Within GGA-PBEsol, AlMnSi (Pnma, orthorhombic) (remark: doubtful) is found to have a hole effective mass (harmonic mean over directions) of 1.177 m_e.

Cd4Sb2Se (I4/mmm, tetragonal) was studied in BEEF-vdW, where its average volume per atom equals 31.6 Å³/atom.